Simulation summary

We ran r2SCAN on the ScSiCN(10-10) surface (P6_3mc) and found that its surface energy is 1.80 J/m2.